Computed values

When conduction-band electrons in O8Pd3Sr2 (space group No. 166) is calculated with HSE06+SOC, the S (300 K, doping 1e+18 cm⁻³) is -716 μV/K, the S (300 K, doping 1e+19 cm⁻³) is -518 μV/K, the S (300 K, doping 1e+20 cm⁻³) is -320 μV/K and the S (300 K, doping 1e+21 cm⁻³) is -124 μV/K.
We ran r²SCAN+SOC on valence-band holes in CdSe2Zn (space group No. 160) and found that its S (300 K, doping 1e+18 cm⁻³) is 430 μV/K, its S (300 K, doping 1e+19 cm⁻³) is 247 μV/K, its S (300 K, doping 1e+20 cm⁻³) is 123 μV/K and its S (300 K, doping 1e+21 cm⁻³) is 45 μV/K.
When conduction-band electrons in As2Ca3O8 (space group No. 166) is calculated with r²SCAN+SOC, the S (300 K, doping 1e+18 cm⁻³) is -390 μV/K, the S (300 K, doping 1e+19 cm⁻³) is -201 μV/K and the S (300 K, doping 1e+20 cm⁻³) is -63 μV/K.
When holes in LiReO2F4 (space group P-421m) is calculated with HSE06+SOC (remark: The holes are so heavy that they may hop rather than move in bands, which the calculation assumes), the S (300 K, doping 1e+18 cm⁻³) is 850 μV/K, the S (300 K, doping 1e+19 cm⁻³) is 651 μV/K, the S (300 K, doping 1e+20 cm⁻³) is 452 μV/K and the S (300 K, doping 1e+21 cm⁻³) is 251 μV/K.
When valence-band holes in O2SeSm2 (space group No. 164) is calculated with hybrid DFT (HSE06), the S (300 K, doping 1e+18 cm⁻³) is 571 μV/K, the S (300 K, doping 1e+19 cm⁻³) is 373 μV/K, the S (300 K, doping 1e+20 cm⁻³) is 186 μV/K and the S (300 K, doping 1e+21 cm⁻³) is 48 μV/K.
When electrons in Bi3O2Se3 (space group I4/mmm) is calculated with r²SCAN+SOC (remark: The undoped crystal's own electrons and holes change the coefficient by 10 μV/K or more up to 10¹⁸ per cm³ at 300 K, up to 10¹⁹ at 600 K and up to 10²⁰ at 900 K, and the second set's often at heavier doping and lower temperature too. Those values hang on the gap, and on giving electrons and holes the same relaxation time. r2SCAN usually makes a gap too narrow. HSE06 gives these bands a gap of 0.38 eV), the S (300 K, doping 1e+18 cm⁻³) is -261 μV/K, the S (300 K, doping 1e+19 cm⁻³) is -202 μV/K and the S (300 K, doping 1e+20 cm⁻³) is -51 μV/K.
We ran HSE06+SOC on valence-band holes in AlBiO3 (space group No. 26) and found that its S (300 K, doping 1e+18 cm⁻³) is 456 μV/K, its S (300 K, doping 1e+19 cm⁻³) is 261 μV/K, its S (300 K, doping 1e+20 cm⁻³) is 97 μV/K and its S (300 K, doping 1e+21 cm⁻³) is 64 μV/K.
We ran r²SCAN+SOC on electrons in BaSr(SeO3)2 (space group R-3) and found that its S (300 K, doping 1e+18 cm⁻³) is -729 μV/K, its S (300 K, doping 1e+19 cm⁻³) is -531 μV/K, its S (300 K, doping 1e+20 cm⁻³) is -333 μV/K and its S (300 K, doping 1e+21 cm⁻³) is -138 μV/K.
When electrons in BaCa2Te3 (space group P-3m1) is calculated with HSE06+SOC, the S (300 K, doping 1e+18 cm⁻³) is -482 μV/K, the S (300 K, doping 1e+19 cm⁻³) is -287 μV/K, the S (300 K, doping 1e+20 cm⁻³) is -115 μV/K and the S (300 K, doping 1e+21 cm⁻³) is -28 μV/K.
When electrons in SrZrWO6 (space group P-31c) is calculated with r²SCAN+SOC (remark: The electrons are so heavy that they may hop rather than move in bands, which the calculation assumes), the S (300 K, doping 1e+18 cm⁻³) is -689 μV/K, the S (300 K, doping 1e+19 cm⁻³) is -492 μV/K, the S (300 K, doping 1e+20 cm⁻³) is -300 μV/K and the S (300 K, doping 1e+21 cm⁻³) is -134 μV/K.
When conduction-band electrons in Bi3O16V4Y (space group No. 21) is calculated with r²SCAN+SOC, the S (300 K, doping 1e+18 cm⁻³) is -685 μV/K, the S (300 K, doping 1e+19 cm⁻³) is -486 μV/K, the S (300 K, doping 1e+20 cm⁻³) is -288 μV/K and the S (300 K, doping 1e+21 cm⁻³) is -92 μV/K.
We ran r²SCAN+SOC on electrons in Bi6Ti3TeO18 (space group P1) and found that its S (300 K, doping 1e+18 cm⁻³) is -560 μV/K, its S (300 K, doping 1e+19 cm⁻³) is -362 μV/K, its S (300 K, doping 1e+20 cm⁻³) is -173 μV/K and its S (300 K, doping 1e+21 cm⁻³) is -44 μV/K.